Computed values

| formula | space group | method | remark | result |
|---|---|---|---|---|
| KZn6S6Cl | Pmn2_1 | r²SCAN+rVV10 | - | magnetic moment 0.00 Bohr magnetons per atom |
| CaAs2O6 | C2/c | HSE06 hybrid DFT | - | calculated direct gap Eg^dir 5.28 eV; calculated band-gap energy (incl. SOC) 5.28 eV; volumetric mass density 3.44 g cm⁻³; formation energy with respect to competing phases 61 meV per atom |
| SrCa3O2(O2)2(001) surface | P4/nmm | r²SCAN+rVV10 | the crystal distorts in a learned potential | ionisation energy I at the semilocal level 5.27 eV; E_vac − E_CBM (semilocal DFT) 2.00 eV |
| Be2GaPN4 | Pmn21 | r2SCAN meta-GGA | - | enthalpy of formation -1.04 eV atom⁻¹ |